Calculated properties

Na3TeF in Pm-3m, No. 221, +2.4% uniaxial strain parallel to [111] | DFT (PBEsol) | average volume per atom 20.6 Å³ per atom
Ti3TaNb2W3Al3 in Imm2, No. 44, (001)-plane biaxial strain: +2% | DFT (PBEsol) | average volume per atom 16.3 Å³ per atom
Cs2ThPbSeS3 in Pm | r²SCAN+SOC | average volume per atom 33.2 Å³ per atom
CsOsF6 in R-3m | HSE06 hybrid DFT | average volume per atom 19.9 Å³ per atom